First-principles data

Formula  System  Theory  Remark  Gain in potential energy (at 53 fs) [eV]  Gain in potential energy (at 73.4 fs) [eV]  Gain in potential energy (at 92.7 fs) [eV]  Gain in potential energy (at 111.5 fs) [eV]  Gain in potential energy (at 153.7 fs) [eV]  Gain in potential energy (at 403 fs) [eV]
initially clean buckled-dimer Si(100)-p(2×2) with 13.5 F atoms added per nm²  one impact of a neutral 35 eV Ar atom, incidence along the normal, b = 1.30 Å to F at height 0.8 Å above the top and b = 1.50 Å to F at height 0.6 Å above the top, aimed 0.1 Å from the highest Si atom, slab at 0 K, depths referenced to the host's highest atom, positive below, negative above  r2SCAN molecular dynamics  one trajectory, not a mean  14.19  19.82  18.95  19.65  18.83  13.58